Computed values

compound	functional	remark	n(1550 nm)
a-Ag₂₀Ge₂₆Sb₁₆Te₃₈ (at.%)	r2SCAN with HSE06's shift	a learned potential made the glass	5.269
amorphous As27Ge25Ga18Se30	r2SCAN with HSE06's shift	a learned potential made the glass	3.951